Calculated properties

With DFT (r2SCAN), we obtain for K<sub>3</sub>HgF<sub>6</sub> [P2<sub>1</sub>/c] a Weiss temperature θ<sub>W</sub> of 0.080 K.
With DFT (r2SCAN), we obtain for La<sub>2</sub>P<sub>3</sub> [R-3m] a mean Bader atomic volume of lanthanum of 21.8 Å^3 and a mean Bader atomic volume of phosphorus of 24.7 Å^3.
With r2SCAN+rVV10, we obtain for K<sub>2</sub>CoSe<sub>2</sub> [Ibam] a mean Bader charge on potassium atoms of 0.80 e, a mean Bader charge on cobalt atoms of 0.71 e and a mean Bader charge on selenium atoms of -1.15 e.
With DFT (r2SCAN), we obtain for NaTlF<sub>4</sub> [P3<sub>1</sub>21] a r2SCAN band gap before spin-orbit correction of 3.02 eV.